First-principles data

When ordered Cd₀.₇₅Zn₀.₂₅S (space group I4̄2m) is calculated with HSE06+D3, the calculated direct gap Eg^dir is 2.42 eV, the D_calc is 4.78 g/cc and the E_hull (compound itself excluded from the hull) is 6 meV/atom. We ran DFT (r2SCAN) on Sc₃Pd (space group Pnma) and found that its V/N is 21.8 Å³/atom.